1. amorphous SiO2 with 4.1 OH/nm², reaction O-H* + HfCpCl3 → O-HfCl3* + CpH (HfCpCl3 = trichloro(cyclopentadienyl)hafnium) at a full inhibitor layer of (dimethylamino)trimethylsilane (bound by SiMe3(NMe2) + H* → SiC3H9* + C2H7N; 2.8 per nm²), less one molecule per cell,, slab cell with a surface area of 1.45 nm²: r2SCAN+rVV10 (remark: one patch of a glass that a learned potential made; the slab has a lower form) Bader charge of the reacting O atom at the transition state -1.47 e, Bader charge of the reacting H atom at the transition state 0.49 e, Bader charge of the reacting Hf atom at the transition state 2.46 e, Bader charge of the reacting C atom at the transition state -0.19 e